First-principles data

crystal & space group & case & method & remark & result \\
\hline
non-crystalline InGaZnO$_{4}$ & - & In atom (neighbours O at 2.08, 2.10, 2.12, 2.18 and 2.23 Å; nearest metal Ga at 2.98 Å; 2.53 Å from the defect) at an O vacancy (charge +2; the missing O was bonded to 1 In, 1 Ga and 2 Zn; nearest metals Zn at 1.9 Å, Ga at 2.0 Å, Zn at 2.4 Å, In at 2.5 Å and Ga at 3.2 Å) & LAK on r2SCAN geometries & such values missed their lab check, which had only other elements; a learned potential made the glass & quadrupole coupling constant C_Q of ¹¹⁵In 217 MHz; quadrupolar asymmetry 0.64 \\
the aqueous cleavage of the Zn-O bond of Zn(OH)(H2O)2-OIn(OH)2(H2O) (a cluster model of an oxide of In, Ga, Zn or Sn, such as IGZO or ITO) by water & - & 3 further explicit waters, in pure water, hydrolysis & r2SCAN-D4/SMD//B3LYP-D4 & this method missed its lab check; the metal has fewer neighbors than in many solids, so may react far more easily than its film; the metal may hold too few waters; ωB97M-V's barriers on metals are below measured ones; forms with a further bridge, which can be much lower, were left out & free energy of activation ΔG$_{act}$ (25 °C, max. rise from reactants or any prior minimum) 38.2 kJ/mol; lg(k/s⁻¹) per bond from Eyring theory in pure H2O at 25 °C 6.1 \\
OH-terminated α-cristobalite SiO$_{2}$(101) with 4.9 OH nm⁻² as single silanols & - & reaction Mg-O-H* + SiMe3(NMe2) → Mg-O-SiMe3* + HNMe2 (next cycle's ligand exchange; following O-H* + MgCp2 → O-Mg(C5H5)* + CpH and then O-Mg(C5H5)* + H2O → O-Mg(OH)* + CpH; the grafted Mg is bonded to two O and one OH of the surface), A$_{cell}$ = 1.63 nm² & r2SCAN+rVV10 & the reference surface relaxed to a lower form; the saddle covers only part of the step; the starting fragment isn't quite the equation's; so low a frequency is only rough & lower bound on the magnitude of the unstable-mode frequency at the transition state 65 1/cm \\
amorphous indium gallium zinc oxide with an atomic ratio of In:Ga:Zn = 3:2:1 & - & O atom (neighbours Ga at 1.86 Å (which has 4 O), Ga at 1.94 Å (5 O), Zn at 2.05 Å (5 O), In at 2.36 Å (6 O); 2.26 Å from the defect) at an O vacancy (charge +2; the missing O was bonded to 1 In, 2 Ga and 1 Zn; nearest metals In at 2.3 Å, Ga at 2.3 Å, Ga at 2.4 Å, Zn at 2.9 Å and Ga at 3.0 Å) & DFT-r2SCAN & such values missed their lab check; a learned potential made the glass & ¹⁷O QCC (C_Q) 3.38 MHz; quadrupolar asymmetry 0.80 \\
hydroxylated monoclinic HfO2(-111), with 2.3 terminal OH, 2.3 bridging OH and 2.3 H2O per nm² & - & reaction O-H* + Si2Cl6 → O-Si(SiCl3)Cl2* + HCl (first ligand exchange; SiCl3 = trichlorosilyl), 1.31 nm² cell & RPBE//r2SCAN+rVV10 & not checked against measurements; other bonds change too & energy of reaction ΔE$_{r}$ (reactants and products both separated) 0.24 eV; reaction energy from isolated reactants to adsorbed products (before desorption) 0.29 eV; E$_{des}$ of the gas-phase product -0.05 eV \\
monolayer MoS$_{2}$ containing Cl_S substitutional defects at 1.4 nm⁻² & - & recoil ejection of MoCl from the surface, outward normal recoil on the MoCl moiety as a whole, bridging ligands shared with neighbours included, surface coordination 5 Mo-S/2 Cl-Mo, Mo 1.77 Å down from the highest atom, 1.40 nm² surface cell, 0 K & r2SCAN+rVV10 on r2SCAN geometries & not checked against measurements & frozen-geometry removal energy E$_{rem}$ of neutral MoCl 11.25 eV \\
theta-alumina & C2/m & hafnium–silicon complex (Hf$_{Al}$–Si$_{Al}$), charge -1, spin 1/2, on the Al site with 4 O at a mean 1.77 Å and the Al site with 6 O at a mean 1.93 Å, about Cs symmetry, nucleus: Al with 6 O at 1.82 to 2.03 Å, 4.59 Å from the atom with the most spin & DD-PBE0 on HSE06 geometries & the isotropic part lacks core polarization & ²⁷Al Fermi contact coupling A$_{iso}$ 39.3 MHz; b(²⁷Al) = (A$_{∥}$ − A$_{iso}$)/2 1.92 MHz \\
O vacancy near the o-HfO$_{2}$(100)/a-Al$_{2}$O$_{3}$ interface & - & 2.1 Å into the orthorhombic HfO2 from interface 2, at a site bonded to 3 Hf, Fermi level at the VBM of orthorhombic HfO2, against O2 molecules & DFT-r2SCAN & one site in one model; not checked against measurements & E$_{f}$ (q = +2) 0.56 eV; E$_{f}$ (q = +1) 3.37 eV; E$_{f}$ (q = 0) 6.58 eV; E$_{f}$ (q = -1) 11.10 eV; E$_{f}$ (q = -2) 15.43 eV \\
lone strontium adatom on suspended monolayer 1H-MoSe$_{2}$ with one Mo vacancy and its entire first Se coordination shell of six atoms also vacant & - & adsorption minimum, periodically repeated 74-atom sheet & HSE06+rVV10 on r2SCAN+rVV10 geometries & - & ε$_{HOMO}$ relative to E$_{vac}$ on the atom's side -5.38 eV; absolute LUMO level on the vacuum scale, atom side -4.80 eV \\
a-InZnO (In:Zn = 2:1) & - & O atom (neighbours Zn at 2.13 Å (which has 4 O), In at 2.16 Å (6 O), In at 2.16 Å (5 O), In at 2.24 Å (6 O); 1.73 Å from the defect) at an O vacancy (charge +2; the missing O was bonded to 3 In and 1 Zn; nearest metals Zn at 2.0 Å, In at 2.4 Å, In at 2.5 Å, In at 2.6 Å and In at 3.3 Å) & r2SCAN with half a core hole & such values missed their lab check; a learned potential made the glass & defect-induced shift of the same atom's O K-edge onset 0.18 eV; O K-edge absorption centroid shift relative to the same atom without the defect -0.51 eV \\
hexagonal boron nitride & - & beryllium–vacancy complex (Be$_{B}$–V$_{N}$), experimental lattice constants, q = +2 & DFT-r2SCAN & - & Bader charge of one N atom 2.7 Å from the defect center -2.24 e; mean Bader charge on 2 N atoms at 3.0 Å from the defect centre -2.24 e; mean Bader charge on 2 B atoms at 3.0 Å from the defect centre 2.22 e; Bader charge of one B atom 3.2 Å from the defect center 2.22 e; Bader charge of one N atom 3.2 Å from the defect center -2.29 e; Bader charge of one N atom 3.3 Å from the defect center -2.21 e \\
SiHI2 adsorbed on Si-terminated C54-TiSi2(111) precovered with 15.4 F per nm² & - & 1.36 nm² cell & rev-vdW-DF2 & the surface itself rearranges; the layer rearranges into a lower form than its reference; the layer has a lower arrangement that the search missed; may include a further rebuilding of the surface & q$_{ads}$ (Bader) 0.14 e; adsorption-induced work function change -0.33 eV; highest harmonic wavenumber of the adsorbate 2170 1/cm \\
β-Ga2O3 & C2/m & Be on Ga's site next to Hf on Ga's site, charge +1, spin 1/2, on the Ga site with 4 O at a mean 1.84 Å and the Ga site with 6 O at a mean 2.00 Å, about C1 symmetry, nucleus: O with 1 Be at 1.61 Å and 2 Ga at 1.83 to 1.95 Å, 2.67 Å from the atom with the most spin & DFT-HSE06 & - & p-orbital spin population in the atom's PAW sphere 0.018 electrons \\
LaCl$_{3}$ (10$\bar{1}$0) & - & reaction La(OH)2* + Cl* + H2O(g) → La(OH)3* + HCl(g) at a top La atom (originally bonded to 8 Cl), 1.96 nm² slab cell & RPBE//r2SCAN+rVV10 & not checked against measurements & ΔE$_{rxn}$ for the ligand-uptake step 0.49 eV \\
clean Ru(0001) surface & - & band of the up-and-down vibration of H bonded to three Ru (one mode per cell) at the reacting site after the step SiHMe3 → SiMe3* + H*, 1.0 nm² per periodic cell & DFT-PBEsol & not checked against measurements; the product may have lower forms & I$_{IR}$ per cell (E ⊥ surface) 0.1 km/mol \\
the reaction AlH(EtCp)* → AlH* + (EtCp)* on Al-terminated NiAl(100) & - & - & harmonic transition-state theory on r2SCAN+rVV10//rev-vdW-DF2 & the same calculation in rev-vdW-DF2 missed its lab check on barriers; the barrier may be far too high, as the path may not begin at the reactant's lowest pose; no saddle, as the path falls straight to the products & 300 °C reverse rate constant per site at unit coverages, log10(k/s⁻¹) 0.4 \\